Calculated properties

Crystal  Symmetry  Theory  Formation energy [eV/atom]
trigonal RbCd4S4Cl  P3m1, #156  r²SCAN  -1.04